First-principles data

- triclinic MnO(SO4) in P-1, triclinic: r2SCAN+U manganese 3d occupation number per atom 4.8, occupied Mn 3d band centre relative to the VBM -3.99 eV, sulfur 3p occupation number per atom 1.2, occupied S 3p band centre relative to the VBM -6.91 eV, oxygen 2p occupation number per atom 4.8, occupied O 2p band centre relative to the VBM -3.44 eV
- monoclinic Ba2P2Se6 in P21/c, monoclinic: r2SCAN+rVV10 barium 5p occupation number per atom 6.0, occupied Ba 5p band centre relative to the VBM -12.17 eV, phosphorus 3p occupation number per atom 3.0, selenium 4p occupation number per atom 4.7, occupied Se 4p band centre relative to the VBM -1.77 eV
- monoclinic Zn2AsPO7 in Cm, monoclinic: r2SCAN zinc 3d occupation number per atom 9.9, occupied Zn 3d band centre relative to the VBM -4.19 eV, arsenic 4s occupation number per atom 0.5, occupied As 4s band centre relative to the VBM -9.71 eV, arsenic 4p occupation number per atom 1.2, occupied As 4p band centre relative to the VBM -5.83 eV
- Ba2UTiTe7 in Pnma: r2SCAN+rVV10 barium 5p occupation number per atom 6.0, occupied Ba 5p band centre relative to EF -13.60 eV, uranium 6d occupation number per atom 2.5, uranium 5f occupation number per atom 3.0, occupied U 5f band centre relative to EF -0.68 eV, titanium 3d occupation number per atom 2.9
- orthorhombic Cs3In2Sb3 in Cmcm, orthorhombic: r2SCAN+rVV10 cesium 5p occupation number per atom 5.9, occupied Cs 5p band centre relative to the VBM -9.87 eV, indium 5s occupation number per atom 1.2, occupied In 5s band centre relative to the VBM -5.79 eV, indium 5p occupation number per atom 1.9, antimony 5s occupation number per atom 1.6
- tetragonal BaCo4B4 in P42/n, tetragonal: r2SCAN barium 5p occupation number per atom 5.9, occupied Ba 5p band centre relative to EF -12.46 eV, cobalt 3d occupation number per atom 7.8, occupied Co 3d band centre relative to EF -2.26 eV, boron 2p occupation number per atom 2.7, occupied B 2p band centre relative to EF -4.03 eV
- cubic ScCuZnIn in F-43m, cubic: r2SCAN scandium 3d occupation number per atom 2.2, occupied Sc 3d band centre relative to EF -2.30 eV, copper 3d occupation number per atom 9.7, occupied Cu 3d band centre relative to EF -3.58 eV, zinc 3d occupation number per atom 9.9, occupied Zn 3d band centre relative to EF -8.13 eV
- orthorhombic MnRh2IrO8 in Cmmm, orthorhombic: r2SCAN+U manganese 3d occupation number per atom 4.8, occupied Mn 3d band centre relative to EF -5.06 eV, rhodium 4d occupation number per atom 7.0, occupied Rh 4d band centre relative to EF -3.42 eV, iridium 5d occupation number per atom 6.5, occupied Ir 5d band centre relative to EF -4.22 eV
- C4H16Br6N2Sn in Pnnm: r2SCAN+rVV10 nitrogen 2p occupation number per atom 3.5, occupied N 2p band centre relative to the VBM -7.55 eV, hydrogen 1s occupation number per atom 0.6, occupied H 1s band centre relative to the VBM -5.66 eV, tin 5s occupation number per atom 1.2, occupied Sn 5s band centre relative to the VBM -7.47 eV
- rhombohedral Pd2AgGe4 in R-3m, rhombohedral: r2SCAN germanium 4p occupation number per atom 2.6, occupied Ge 4p band centre relative to EF -3.48 eV
- YHf2Zr3N6 in C2/m: r2SCAN yttrium 4d occupation number per atom 1.7, occupied Y 4d band centre relative to EF -4.30 eV, hafnium 5d occupation number per atom 2.3, occupied Hf 5d band centre relative to EF -4.77 eV, zirconium 4d occupation number per atom 2.5, occupied Zr 4d band centre relative to EF -4.11 eV
- monoclinic PbTh(AsO4)2 in C2/m, monoclinic: r2SCAN thorium 5f occupation number per atom 0.6, occupied Th 5f band centre relative to the VBM -2.19 eV, arsenic 4s occupation number per atom 0.5, occupied As 4s band centre relative to the VBM -8.11 eV, arsenic 4p occupation number per atom 1.2, occupied As 4p band centre relative to the VBM -4.51 eV